We ran r2SCAN meta-GGA on MoIr2Pt (Ama2) and found that its mean Bader charge (Mo) is 1.22 e, its mean Bader charge (Ir) is -0.37 e and its mean Bader charge (Pt) is -0.49 e.

When InMgAg₂Te₄ (I-4) is calculated with r²SCAN+rVV10, the mean Bader basin volume (Ag) is 25.0 Å³, the mean Bader basin volume (Mg) is 7.7 Å³, the mean Bader basin volume (In) is 24.6 Å³ and the mean Bader basin volume (Te) is 44.8 Å³.

We ran r²SCAN+rVV10 on C₁₃H₉ClN₂O₂S (P-1) and found that its mean electron effective mass is 6.40 electron masses.

When TiAc₂P₂N₆ (R-3m) is calculated with r2SCAN meta-GGA, the distance to the next valence band is 0.66 eV.

When CrBiBr₆ (C2) is calculated with r²SCAN+U+rVV10, the hole mass (at 10° from [101]) is 1.5 m_e, the hole mass (along b) is 3.9 m_e and the hole mass (at 12° from [10−1]) is 9.2 m_e.

We ran r2SCAN meta-GGA on Sr4Mg3Ir2 (C2/m) and found that its states at the Fermi level is 0.55 per eV per atom.

We ran r2SCAN meta-GGA on Ru₂CaAsP (I4mm) and found that its states at the Fermi level is 0.26 per eV per atom.

We ran r2SCAN meta-GGA on TcBaLi₃N₃ (R-3) and found that its volume is 12.8 Å³ per atom.

We ran r2SCAN meta-GGA on Hf2CrFe3 (R-3m) and found that its states at the Fermi level per eV per atom of its element (Hf 5d) is 0.62, its states at the Fermi level per eV per atom of its element (Cr 3d) is 1.13 and its states at the Fermi level per eV per atom of its element (Fe 3d) is 0.55.

We ran r2SCAN meta-GGA on Sr3Ir4Zn2 (C2/m) and found that its reflectance (450 nm) is 43 %, its reflectance (550 nm) is 46 %, its reflectance (633 nm) is 45 % and its reflectance (650 nm) is 45 %.

When AlB2-type HfB₂ (P6/mmm) is calculated with r2SCAN meta-GGA, the unscreened plasma energy of free electrons is 4.82 eV, the least unscreened plasma energy over polarisations is 4.67 eV, the lowest plasmon is 22.09 eV, the sunlight absorbed by an opaque piece is 45 %, the daylight through a 10 nm film is 22 % and the width of hyperbolic range is 0.00 eV.

We ran r2SCAN meta-GGA on Al₃Ho₂Si₂ (C2/m) and found that its colour CIELAB (L*) is 80, its colour CIELAB (a*) is 0.00, its colour CIELAB (b*) is -1 and its colour CIELAB (C*) is 1.